DFT results

crystal & symmetry & system & functional & theoretical band gap [eV] \\
\hline
As$_2$BaCrNi & I$\bar{4}$m2 & pressure: 12 GPa & optPBE-vdW & 0.00 \\
BeBi$_2$Cs$_2$K$_2$ & R$\bar{3}$m & - & hybrid DFT (HSE06) & 0.97 \\
Li2ZnSi & F-43m & - & evGW@r2SCAN & 0.56 \\
Ag$_2$BaO$_2$ & I4$_1$/amd & - & B3PW91 & 3.45 \\